Computed values

Compound  Symmetry  Case  Theory  Remark  Result  measured
Al6SbAs5  P31m, no. 157  neutral As vacancy defect (VAs) (site 2 of 2), 36-atom host supercell  DFT (PBEsol)  doubtful: the moment doesn't fit the electron count, so bands are partly filled on this k-mesh  net spin moment of the cell 0.553 μB; largest spin moment on one atom 0.043 μB  -
Ge3N4  P31c  O substituting for N (site 3 of 4), 1 in 16  DFT (r2SCAN)  -  lattice constant a 8.255 Å; lattice constant c 5.983 Å; mean distance from the doped site to its 3 nearest neighbours 1.913 Å; change in volume per atom 1.847 %  -
Ir3Rh  I4/mmm, no. 139  (100) facet, film thickness 5.7 Å  DFT (PBEsol)  -  mean distance to the nearest neighbour 2.632 Å; distance between the film's outermost nuclei 3.700 Å; shortest distance between two atoms 2.617 Å  -
SnSi3O8  Immm, no. 71  neutral antisite Sn on the Si sublattice (SnSi) (4-fold site), 36-atom cell, μi = μi(pure element)  MACE-MPA-0 (machine-learned potential)  -  formation energy 3.70 eV  -
2H-CuAlO2  P63/mmc  -  DFT (PBEsol)  -  lattice constant a 2.857 Å; lattice constant c 11.34 Å  a = 2.863, c = 11.314 Å (delafossite, 2H)
In2GaPAs2  P3m1, no. 156  -  PET-OMat-S (machine-learned potential)  -  lowest optical phonon at the zone centre (negative if imaginary) 39.04 cm⁻¹  -
HfWO4  P4/mmm, no. 123  neutral antisite Hf on the W sublattice (HfW), 24-atom host supercell  DFT (PBE)  doubtful  density of states within about 0.4 eV of the Fermi level 0.522 states/eV per atom  -
AgCuZn2  P4/mmm, no. 123  (110) facet, film thickness 8.5 Å  DFT (PBE)  -  work function 4.56 eV  -
RhIr3O8  P2/m, no. 10  neutral N interstitial defect (N(i)), 24-atom cell, μi = μi(pure element)  DFT (r2SCAN)  doubtful: it includes the strain energy of another functional's geometry  formation energy 3.80 eV  -
In5PAs4  I-4m2, no. 119  (100) facet, film thickness 8.7 Å  DFT (r2SCAN)  -  calculated band gap 1.13 eV  -
Ta3Nb2VN6  P3  neutral Nb vacancy (6-fold site), 36-atom cell, from the pure elements  DFT (r2SCAN)  doubtful: it includes the strain energy of another functional's geometry  formation energy 4.85 eV  -
Na3BN2  P21/c  neutral Na vacancy (4-fold site), 24-atom cell  DFT (PBE)  -  mean outward shift of the defect site's first shell of neighbours 0.151 Å; largest shift of a host atom 0.408 Å  -